Calculated properties

AlLa2Mg (Fm-3m), (110) facet, film thickness 13.5 Å | HSE12s | D(E) averaged from about 0.2 eV below to about 0.2 eV above EF: 0.813 states/eV per atom
ordered Sn0.5Ge0.25Si0.25 (I-42d) | DFT-HSE06 | cell length a: 6.066 Å | c: 12.13 Å | density: 5.032 g/cc | average nearest-neighbor distance ⟨dNN⟩: 2.616 Å | shortest distance between non-H atoms: 2.605 Å
PtHf2Ge2 (C2/m) | r2SCAN+SOC (remark: doubtful: it includes the strain energy of another functional's geometry) | formation energy: -0.80 eV atom⁻¹
NiPd3 (I4/mmm), (100) facet, film thickness 3.8 Å | MS1 | D(E) averaged from about 0.2 eV below to about 0.2 eV above EF: 1.057 states/eV per atom | DOS spin polarization near EF: -56.15 % | maximum local spin moment: 1.249 μ_B
InTi4C2P (P-6m2), Ta-on-Ti substitution (TaTi) (site 2 of 2), substitution level 1/16 | r2SCAN+D3(BJ)-ATM | D(E) averaged from about 0.4 eV below to about 0.4 eV above EF: 0.418 states/eV per atom
Ag2Pd6B (Fm-3m), neutral Ag vacancy defect (VAg), 36-atom supercell | DFT-r2SCAN | average outward displacement of the defect's nearest neighbors: -0.026 Å | largest displacement of a host atom: 0.028 Å
Sn5BiSe6 (C2/m), (010) surface, 18.6 Å film | DFT (LDA) | calculated band gap: 0.00 eV
Sn4Ti6Zr (C2/m), Sb-on-Sn substitution (SbSn) (12-fold site), substitution level 1/12 | PET-OMat-S (machine-learned potential) | substitution energy: -0.30 eV
TlAt (Fm-3m), (001) facet, film thickness 7.0 Å | DFT-r2SCAN (remark: doubtful: the k-points may have missed a band edge, or a crossing of bands) | ionization potential (IP): 5.35 eV
Sn2AuPd8 (Immm), (001) facet, film thickness 6.0 Å | DFT-HSE06 (remark: doubtful: it includes the strain energy of another functional's geometry) | surface energy σ: 1.47 J/m^2
TaZrCrC3 (Imm2), (010) facet, film thickness 4.5 Å | DFT-HSE06 (remark: doubtful: it includes the strain energy of another functional's geometry) | surface energy σ: 1.63 J/m^2
CaIrO3 (Cmcm), Se substituting for O (4-fold site), 1 in 18 | DFT-r2SCAN | cell length a: 3.183 Å | b: 9.998 Å | c: 7.512 Å | mean dopant-site bond length (CN = 2): 2.247 Å | atomic volume change ΔΩ/Ω0: 6.170 %
AuBO2 (C2/c) | N12 | conduction-band effective mass: 0.82 m₀
Fe2Ba2OSe2F2 (I4/mmm), (100) facet, film thickness 8.2 Å | HISS | calculated band gap: 0.00 eV
Ga2InB2P5 (R3m), (11-20) facet, film thickness 7.3 Å | DFT-PBEsol | CBM depth below vacuum: 4.50 eV
Y3PtAu2In3 (P-62m), (10-10) surface, 19.9 Å film | DFT-PBEsol | surface energy σ: 1.49 J/m^2
Pt3Co2 (I4/mmm) | MACE-MPA-0 (machine-learned potential) (remark: without LO-TO splitting) | highest Γ-point phonon frequency: 224 cm⁻¹
In3PAsSb (P-4m2), neutral In interstitial (In(i)), 24-atom supercell | DFT-r2SCAN | largest displacement of a host atom: 1.893 Å
ordered Cs0.5Rb0.5YSe2 (P-6m2), neutral Y vacancy defect (VY), 32-atom supercell | DFT-r2SCAN | maximum local spin moment: 0.468 μ_B
Nb4TiGe3 (I4/mcm), (101) facet, film thickness 9.0 Å | DFT-r2SCAN | calculated band gap: 0.00 eV
TlFr4F5 (I4), O-on-F substitution (OF) (5-fold site), substitution level 1/15 | DFT-PBEsol | substitution energy: 3.64 eV
Ir2ZrSi (Cmcm), (001) facet, film thickness 10.3 Å | DFT-PBEsol | surface energy σ: 3.17 J/m^2
CV2 (P-3m1), Sb-on-vanadium substitution (Sb(V)), substitution level 1/18 | DFT-PBEsol | substitution energy: 3.19 eV
LaAuO3 (P21/m), (100) surface, 3.8 Å film | r2SCAN+rVV10 | CBM depth below vacuum: 2.24 eV
Sc5YN6 (P4/mmm), Pb-on-Sc substitution (PbSc) (site 2 of 3), substitution level 1/20 | DFT-r2SCAN | calculated largest energy gap near the Fermi level: 0.459 eV | calculated E_LUMO − E_HOMO: 0.000 eV
Al8HfSc3 (Cm) | DFT-PBEsol | D(E) averaged from about 0.4 eV below to about 0.4 eV above EF: 0.492 states/eV per atom
Hg3ZnSe4 (I-42m), Al substituting for Hg (site 2 of 2), 1 in 12 | DFT-HSE06 | substitution energy: -0.84 eV
Cu2BaSb2Se6 (P-1) | optPBE-vdW | calculated largest energy gap near the Fermi level: 0.476 eV | calculated E_LUMO − E_HOMO: 0.476 eV
AlCuSeTe (Cc), (010) facet, film thickness 4.1 Å | HISS (remark: doubtful: it includes the strain energy of another functional's geometry) | surface energy σ: 0.35 J/m^2
Tl3AgTe2 (P21/c), (100) facet, film thickness 9.9 Å | DFT-HSE06 | ionization potential (IP): 4.66 eV
Rh5Ir4 (I4/mmm), neutral Rh-on-Ir antisite defect (RhIr), 27-atom supercell | HSE12 | D(E) averaged from about 0.4 eV below to about 0.4 eV above EF: 0.748 states/eV per atom
ZrS2Br2 (C2/m) | rVV10 | minimum optical phonon frequency ω_min at the Γ point (imaginary modes negative): 60.77 cm⁻¹